Formula, Symmetry, Case, Functional, Remark, Result
ordered HfSi0.5Ge0.5, No. 47, -, DFT (PBE), -, volume 18.3 Å^3/atom
Ga3PAs2, Imm2, "-2.25% uniaxial strain along [001], other dimensions held", HSE06@PBE, -, calculated lowest direct bandgap 1.474 eV
MnNiSb, F-43m, on the lattice of MnPtSb, r2SCAN meta-GGA, -, lowest zone-center optical phonon frequency (negative if imaginary) 131.0 1/cm
Ba2ZrHfO6, Fm-3m, -, DFT (PBEsol), doubtful, mh* (harmonic average over directions) 1.202 m0
Na3As-type sodium antimonide, -, -, DFT (PBE), -, lowest zone-center optical phonon frequency (negative if imaginary) 51.25 1/cm
cupric oxide (CuO), No. 131, under biaxial strain of -2.4% in the (001) plane, WC, -, density of states N(E) averaged over approximately EF ± 0.2 eV 0.543 states/eV per atom; average vF 3.076 10⁵ m/s; strain energy 8.009 meV atom⁻¹; half-trace of the in-plane stress tensor (compression negative) -4.780 GPa
ordered Ga0.8Al0.2As, No. 119, -, rSCAN, doubtful: it includes the strain energy of another functional's geometry, ΔHf -0.48 eV/atom
PbZrO3, P4mm, -, HSE06@PBE, -, calculated lowest direct bandgap 3.743 eV
Cu2InAlO4, C2/m, "+1% uniaxial strain along [100], other dimensions held", DFT (PBEsol), doubtful, mh* (harmonic average over directions) 3.025 m0; tension-positive uniaxial stress 4.128 GPa
Mg1 O2 Pb1, No. 99, -, rev-vdW-DF2, -, calculated VBM–CBM gap 1.93 eV
SrPbSn2O6, P4/mmm, -, DFT (PBEsol), -, ΔHf -1.88 eV/atom
In7GaTe4Se4, Pm, -1% uniaxial strain along [100], r2SCAN+D3(BJ), -, volume 32.0 Å^3/atom
WC-type tungsten mononitride, -, "(0001) in-plane biaxial strain of +2%, no out-of-plane cell relaxation", PET-MAD-S 1.6 (machine-learned potential), without LO-TO splitting, highest optical phonon frequency at Γ 408 1/cm
Cu1 O6 Sc1 Sn2, No. 25, -, DFT (PBEsol), doubtful, density of states N(E) averaged over approximately EF ± 0.2 eV 0.121 states/eV per atom
Ge1 Ni1 Pt1 Si1, No. 26, +1% uniaxial strain parallel to [001], DFT (PBEsol), -, lattice parameter a 3.494 Å; cell length b 5.891 Å; c lattice constant 5.470 Å; ρ_calc 10.46 g/cc; ⟨dNN⟩ 2.342 Å; smallest first-neighbour distance of platinum 2.360 Å
vanadium dioxide (VO2), -, "2D form, at the lattice parameters of WO2", PBE+U, -, density of states N(E) averaged over approximately EF ± 0.2 eV 0.100 states/eV per atom; spin polarization near the Fermi level 99.99 %; maximum site-projected spin moment 1.102 Bohr magnetons